DFT results

GGA-PBEsol predicts that Co6BPb2 (space group P-62m) has a theoretical density of 11.07 g cm⁻³, an average distance from each atom to its closest neighbor of 2.261 Å, a unit cell dimension a of 6.697 Å, a unit-cell edge length c of 3.009 Å and an average nearest-neighbor distance at the 11-coordinate Pb site of 2.762 Å.

r²SCAN predicts that Cd4GeTe5 (space group No. 166) has a theoretical density of 6.936 g cm⁻³, an average distance from each atom to its closest neighbor of 3.003 Å, a unit cell dimension a of 4.283 Å, a unit-cell edge length c of 52.45 Å and an average nearest-neighbor distance at the 6-coordinate Ge site of 2.990 Å.

r²SCAN predicts that the tungsten vanadium carbide WV2C (space group No. 63) has a theoretical density of 10.93 g cm⁻³, an average distance from each atom to its closest neighbor of 2.209 Å, a unit cell dimension a of 3.024 Å, a unit-cell parameter b of 8.665 Å, a unit-cell edge length c of 6.903 Å and an average nearest-neighbor distance at the 15-coordinate W site of 2.720 Å.

r²SCAN gives RbAuF4 (rubidium tetrafluoroaurate) (space group No. 123) a theoretical density of 5.153 g cm⁻³, an average distance from each atom to its closest neighbor of 2.240 Å, a unit cell dimension a of 4.258 Å, a unit-cell edge length c of 6.371 Å and an average nearest-neighbor distance at the 8-coordinate Rb site of 3.243 Å. When RbAuF4 (KBrF4 type, I4/mcm) is measured, the density is 5.25 g/cm³ (powder, X-ray density).

HSE predicts that Pb5Se2S2Te (space group No. 71) has a theoretical density of 7.865 g cm⁻³, an average distance from each atom to its closest neighbor of 3.022 Å, a unit cell dimension a of 4.346 Å, a unit-cell parameter b of 6.185 Å, a unit-cell edge length c of 21.77 Å and an average nearest-neighbor distance at the 6-coordinate Pb site of 3.084 Å.

r²SCAN gives NiCu intermetallic (space group No. 221) a theoretical density of 9.298 g cm⁻³, an average distance from each atom to its closest neighbor of 2.420 Å, a unit cell dimension a of 2.795 Å and an average nearest-neighbor distance at the 8-coordinate Ni site of 2.420 Å.

r²SCAN predicts that the strontium tin niobium oxide SrSnNb2O6 (space group No. 160) (at 4 GPa) has a theoretical density of 5.859 g cm⁻³, an average distance from each atom to its closest neighbor of 2.104 Å and an average nearest-neighbor distance at the 6-coordinate Nb site of 2.001 Å.

GGA-PBEsol predicts that GdInS2 (space group R-3m) has a theoretical density of 5.584 g cm⁻³, an average distance from each atom to its closest neighbor of 2.846 Å, a unit cell dimension a of 3.961 Å, a unit-cell edge length c of 22.07 Å and an average nearest-neighbor distance at the 6-coordinate In site of 3.144 Å.